First-principles data

Crystal & Case & Theory & Remark & Result \\
\hline
dried amorphous SiO2, with strained, exposed Si and 1.4 free OH per nm² & reaction HfCl4 → HfCl3* + Cl* at a full inhibitor layer of aniline (bound by aniline → C6H6N* + H*; 1.4 per nm²), 1.45 nm² cell & optB88-vdW//r²SCAN+rVV10 & not checked against measurements; one patch of a glass that a learned potential made; the slab has a lower form & reaction energy (from the separated reactants to the adsorbed products) -0.67 eV \\
single N₂ molecule on a free-standing h-BN monolayer with a pore formed by removing one six-membered ring and passivating each of the 6 edge atoms with one H & - & transition-state theory on rev-vdW-DF2 on r²SCAN+rVV10 geometries & not checked against measurements; rough, by a factor of ten or more; no tunnelling & log10 of the rate of crossing the barrier through the sheet in s⁻¹ (per opening, from the gas at 1 bar, 25 °C) -19.2; log10 of the rate of crossing the barrier through the sheet in s⁻¹ (per opening, from the gas at 1 bar, 400 °C) -5.4 \\
amorphous oxide with a metal composition of In:Ga:Zn = 4:1:1 & In atom (bonded to 5 O; 3.19 Å from the defect) at an O vacancy (charge +2; the missing O was bonded to 2 In and 1 Ga; nearest metals In at 2.1 Å, In at 2.2 Å, Ga at 2.2 Å, In at 3.2 Å and In at 3.9 Å) & HSE06 on r²SCAN geometries & such values missed their lab check, which had only other elements; a learned potential made the glass & quadrupole coupling C_Q of ¹¹⁵In 194 MHz \\
diamond cubic silicon & substitutional Co (Co_{Si}), most stable geometry for each charge state & hybrid DFT (HSE06) & a charge isn't stable at this strain & transition level above the valence band top at -2% biaxial strain in the (001) plane in the most favourable orientation (-1/-2) 0.959 eV; transition level above the valence band top at +2% biaxial strain in the (001) plane in the most favourable orientation (-1/-2) 0.889 eV \\